## orthorhombic Sn3SiGe4C8 (Fmm2)
HSE06 hybrid DFT results
mean distance from Sn to its 4 nearest neighbours: 2.141 Å

## monoclinic SnSi2N4 (Pm)
r2SCAN meta-GGA results
mean distance from Sn to its 4 nearest neighbours: 1.997 Å

## monoclinic Cu4Mg2TiSnS2Te6 (Cm)
HSE06 hybrid DFT results
mean distance from Sn to its 4 nearest neighbours: 2.678 Å
mean distance from Ti to its 4 nearest neighbours: 2.536 Å

## orthorhombic Sn3CSi12 (Fmm2)
r2SCAN meta-GGA results
mean distance from Sn to its 4 nearest neighbours: 2.568 Å

## Al2Sn2Si2O11 (P-1)
r2SCAN+D3(BJ) results
mean distance from Sn to its 4 nearest neighbours: 1.935 Å

## monoclinic Pt2SnGeSe2 (P21)
HSE06 hybrid DFT results
mean distance from Sn to its 4 nearest neighbours: 2.601 Å
mean distance from Ge to its 4 nearest neighbours: 2.509 Å

## Cu4Cd2SnSiS2Se6 (Cm)
r2SCAN meta-GGA results
mean distance from Sn to its 4 nearest neighbours: 2.521 Å
mean distance from Si to its 4 nearest neighbours: 2.283 Å

## monoclinic Ge4Sn (C2/m)
r2SCAN meta-GGA results
mean distance from Sn to its 4 nearest neighbours: 2.663 Å

## NaSnF2Br (P21/m)
HSE06 hybrid DFT results
mean distance from Sn to its 4 nearest neighbours: 2.349 Å

## triclinic Zn3Cd3Sn5GeAs12 (P1)
r2SCAN meta-GGA results
mean distance from Sn to its 4 nearest neighbours: 2.620 Å

## monoclinic CaSn4O9 (C2)
HSE06 hybrid DFT results
mean distance from Sn to its 4 nearest neighbours: 1.990 Å